wurtzite AlN with 16.7% In on the cation sublattice, film orientation (0001), biaxial strain 0%, one Al₄₀In₈N₄₈ SQS, switching path: uniform, via layered hexagonal | r²SCAN+rVV10 (remark: this method missed its lab check; real films switch at far lower fields) | intrinsic coercive field from max. dE/dP along the path, forward switching 40.4 MV/cm | backward intrinsic coercive field (maximum-slope estimate from the switching path) 40.2 MV/cm
vacancy-compensated Sr-doped Pca2₁ ZrO₂, Sr on 3.12% of cation sites and vacancies on 1.56% of O sites, (111) film with ε_xx = ε_yy = +1% in the film plane, one Zr₃₁SrO₆₃ SQS supercell, homogeneous reversal, former spacer layers carrying the polarization afterwards and former polar layers acting as spacers | DFT-r2SCAN (remark: the same calculation in r2SCAN+rVV10 missed its lab check; real films switch at far lower fields) | intrinsic coercive field from max. dE/dP along the path, forward switching 7.4 MV/cm | backward intrinsic coercive field (maximum-slope estimate from the switching path) 6.7 MV/cm
polar Pca2₁ phase of ZrO₂ with 6.25 cat.% Ge, film orientation (001), biaxial strain -3%, one Zr₃₀Ge₂O₆₄ SQS, switching path: uniform, via tetragonal | DFT (LDA) (remark: the same calculation in r2SCAN+rVV10 missed its lab check; real films switch at far lower fields) | intrinsic coercive field from max. dE/dP along the path, forward switching 10.4 MV/cm | backward intrinsic coercive field (maximum-slope estimate from the switching path) 8.6 MV/cm
Al- and F-doped o-Hf₀.₅Zr₀.₅O₂ (Pca2₁), Al on 12.5% of cation sites and F on 6.25% of anion sites, σ = 0, Hf₁₄Zr₁₄Al₄O₆₀F₄ SQS (one configuration), homogeneous P reversal through Pbcm, O anions traversing the metal planes | DFT-PBEsol (remark: the same calculation in r2SCAN+rVV10 missed its lab check; a more distorted form of the stress-free polar phase is lower; real films switch at far lower fields) | intrinsic coercive field from max. dE/dP along the path, forward switching 20.7 MV/cm | backward intrinsic coercive field (maximum-slope estimate from the switching path) 15.7 MV/cm
wurtzite Al₀.₆₇Sc₀.₃₃N with 16.7% Ga on the cation sublattice, film orientation (0001), biaxial strain +2%, one Al₂₄Sc₁₆Ga₈N₄₈ SQS, switching path: uniform, via layered hexagonal | r²SCAN+rVV10 (remark: this method missed its lab check; real films switch at far lower fields) | intrinsic coercive field from max. dE/dP along the path, forward switching 16.4 MV/cm | backward intrinsic coercive field (maximum-slope estimate from the switching path) 16.3 MV/cm
orthorhombic Pca2₁ ZrO₂, stress-free, uniform polarization reversal with the polar and spacer layers swapping roles | DFT-r2SCAN (remark: the same calculation in r2SCAN+rVV10 missed its lab check; another path to the same state is lower; real films switch at far lower fields) | intrinsic coercive field from max. dE/dP along the path, forward switching 13.7 MV/cm | backward intrinsic coercive field (maximum-slope estimate from the switching path) 13.8 MV/cm
polar Pca2₁ phase of ZrO₂ with 6.25 cat.% La and 6.25 cat.% Nb, no applied stress, one quasirandom Zr₂₈La₂Nb₂O₆₄ supercell, single-domain homogeneous reversal by way of the T phase (P4_2/nmc) | DFT-r2SCAN (remark: the same calculation in r2SCAN+rVV10 missed its lab check; probably an upper bound; real films switch at far lower fields) | intrinsic coercive field from max. dE/dP along the path, forward switching 6.6 MV/cm | backward intrinsic coercive field (maximum-slope estimate from the switching path) 6.9 MV/cm
polar orthorhombic (Pca21) Hf0.5Zr0.5O2 with Mn on 6.25% of the cation sites and compensating vacancies on 3.12% of the O sites, stress-free, one quasi-random Hf15Zr15Mn2O62 cell, uniform polarization reversal with the polar and spacer layers swapping roles | r²SCAN+rVV10 (remark: this method missed its lab check; real films switch at far lower fields) | intrinsic coercive field from max. dE/dP along the path, forward switching 10.0 MV/cm | backward intrinsic coercive field (maximum-slope estimate from the switching path) 6.5 MV/cm
polar orthorhombic (Pca21) HfO2 with Si on 6.25% of the cation sites, (001) film at 0% biaxial strain, one quasi-random Hf30Si2O64 cell, uniform polarization reversal with the polar and spacer layers swapping roles | r²SCAN+rVV10 (remark: this method missed its lab check; real films switch at far lower fields) | intrinsic coercive field from max. dE/dP along the path, forward switching 12.1 MV/cm | backward intrinsic coercive field (maximum-slope estimate from the switching path) 11.9 MV/cm
Ga–Sc co-doped polar o-phase Hf₀.₅Zr₀.₅O₂ (Pca2_1) with Ga on 3.12% and Sc on 3.12% of cation sites, compensated by vacancies on 1.56% of O sites, σ = 0, Hf₁₅Zr₁₅GaScO₆₃ SQS (one configuration), homogeneous P reversal through Pbcm, O anions traversing the metal planes | DFT (LDA) (remark: the same calculation in r2SCAN+rVV10 missed its lab check; real films switch at far lower fields) | intrinsic coercive field from max. dE/dP along the path, forward switching 16.3 MV/cm | backward intrinsic coercive field (maximum-slope estimate from the switching path) 16.5 MV/cm
vacancy-compensated Mg-doped Pca2₁ ZrO₂, Mg on 6.25% of cation sites and vacancies on 3.12% of O sites, no applied stress, one quasirandom Zr₃₀Mg₂O₆₂ supercell, single-domain homogeneous reversal by way of the T phase (P4_2/nmc) | DFT-PBEsol (remark: the same calculation in r2SCAN+rVV10 missed its lab check; real films switch at far lower fields) | intrinsic coercive field from max. dE/dP along the path, forward switching 5.4 MV/cm | backward intrinsic coercive field (maximum-slope estimate from the switching path) 4.7 MV/cm
wurtzite Ga₀.₇₅Sc₀.₂₅N with 12.5% Lu on the cation sublattice, σ = 0, Ga₃₀Sc₁₂Lu₆N₄₈ SQS (one configuration), homogeneous P reversal, wurtzite → h-BN-like → inverted wurtzite | DFT-r2SCAN (remark: the same calculation in r2SCAN+rVV10 missed its lab check; real films switch at far lower fields) | intrinsic coercive field from max. dE/dP along the path, forward switching 17.8 MV/cm | backward intrinsic coercive field (maximum-slope estimate from the switching path) 17.8 MV/cm